DFT results

* AcScSeO₆ [P312, #149]: PBEsol electron band mass 0.56 m0
* Rh7Al [Fm-3m]: PET-MAD-S 1.6 (machine-learned potential) B0 237 GPa
* Hg₃ZnTe₄ [Pm, #6], uniaxial strain ε = -1.2% along [100]: r²SCAN strain energy per atom 0.946 meV atom⁻¹, uniaxial stress (tension positive) -0.740 GPa
* MgCd₅Te₆ [Pm, #6]: PBEsol max. Γ phonon freq. (computed cell) 250.1 cm⁻¹, energy relative to the composition-weighted average of MgTe and CdTe in their R3m forms 1.246 meV atom⁻¹
* Ti₂HgBr₄ [C2/m, #12]: PBEsol average volume per atom 27.9 Å3/atom
* Sr₄P₂BrI [R3̄m, #166]: PET-OMat-S (machine-learned potential) B0 28 GPa
* Au2Cu [P-1]: PBEsol a-axis length 2.859 angstrom, lattice parameter b 2.863 angstrom, length of lattice vector c 5.901 angstrom, crystallographic density Dx 16.72 g/cm^3, mean nearest-neighbour distance 2.650 angstrom, avg. distance from Cu to its 12 NNs 2.726 angstrom
* RuAgZnSn [F4̄3m, #216]: PBEsol average volume per atom 16.0 Å3/atom
* CaHfPt₂Al [I4̄m2, #119]: mBEEF mean density of states in a window of roughly ±0.2 eV centred on EF 0.629 states/eV per atom
* In₂Ga₂AlAs₅ [I4̄m2, #119], (001) in-plane biaxial strain of -1.6%: HSE06 a-axis length 4.064 angstrom, length of lattice vector c 29.80 angstrom, crystallographic density Dx 5.200 g/cm^3, mean nearest-neighbour distance 2.492 angstrom, shortest Ga–X distance (X in the first shell) 2.465 angstrom, longest center-to-vertex distance in the Ga coordination polyhedron 2.473 angstrom
* Sr2RuH6 [Fm-3m]: WC electron band mass 0.70 m0
* CuIr3 [Cmmm]: LDA mean density of states in a window of roughly ±0.2 eV centred on EF 1.530 states/eV per atom, mean Fermi speed 3.172 10⁵ m/s
* Ba₂PtO₄ [Cmmm, #65]: LDA (remark: doubtful: it includes the strain energy of another functional's geometry) formation energy from the elements -1.98 eV atom⁻¹
* Mg₂GeSiSb₄ [I4̄, #82]: r2SCAN+D3(BJ)-ATM average volume per atom 30.4 Å3/atom
* TaIrGe [F-43m]: PBEsol zero-frequency electronic refractive index (directional average) 4.275, optical birefringence (extraordinary minus ordinary) 0.000
* anti-CdI2-type Ti₂O, uniaxial strain ε = +1% along [11̄00]: HISS computed band gap Eg 0.00 eV
* NaLiTeO₄ [I4̄, #82], uniaxial strain ε = +2.4% along [110]: evGW0@r2SCAN computed lowest direct bandgap 7.040 eV
* LaAuGa6 [P4/mmm], at 15 GPa: PBEsol mean density of states in a window of roughly ±0.2 eV centred on EF 0.246 states/eV per atom
* CsAcTeSe [R3m, #160], uniaxial strain ε = -0.5% along [112̄0]: HSE06 computed lowest direct bandgap 3.046 eV
* ZrTiWSi₆ [P2, #3]: PBEsol+DMFT largest long-lived d-shell local moment in the paramagnetic state 0.062 μB, largest instantaneous d-shell moment m_inst 1.628 μB, mass enhancement m*/m 1.041
* La2PdCu [P4/mmm]: PBEsol softest optical mode frequency at q = 0 (negative if unstable) 49.46 cm⁻¹
* Sr₄CaTe₅ [I4/mmm, #139]: WC (remark: doubtful) electron band mass 0.35 m0
* Cd₂MnI₆ [P3̄1m, #162], at the lattice parameters of Ca₂MnI₆: rVV10 net spin moment 0.56 μB/atom
* Hg₂B [P3̄m1, #164]: r²SCAN mean density of states in a window of roughly ±0.2 eV centred on EF 0.316 states/eV per atom
* CaAl₂Si₂O₈ [P3̄, #147]: r²SCAN electron band mass 0.47 m0
* LiBaSrCuO₄ [Pmmm, #47]: r²SCAN (remark: doubtful: two programs disagree under PBEsol) computed band gap Eg 0.64 eV
* C₆N₄ [P2₁/c, #14], at a pressure of 2 GPa: PET-OMat-S+D3(BJ) (machine-learned potential) softest optical mode frequency at q = 0 (negative if unstable) 77.55 cm⁻¹
* BaSr₂Ca₃As₆ [R32, #155]: PET-MAD-S 1.6+D3(BJ) (machine-learned potential) transverse elastic wave velocity in the polycrystal 2.491 km/s, Debye temperature from elastic constants 267.8 K
* Cr₃N₂ [R3̄m, #166], uniaxial strain ε = -2.4% along [11̄00]: LDA average volume per atom 8.3 Å3/atom
* Rb₃TeF [Pm3̄m, #221], (001) in-plane biaxial strain of +3%: HSE06 (remark: without LO-TO splitting) ω_max(Γ) 194 cm⁻¹
* Ga3AlAs2Sb2 [R3m]: PBEsol average volume per atom 25.7 Å3/atom
* V2Al3 [C2/m], -1% uniaxial strain along [001]: MN15-L mean density of states in a window of roughly ±0.2 eV centred on EF 0.324 states/eV per atom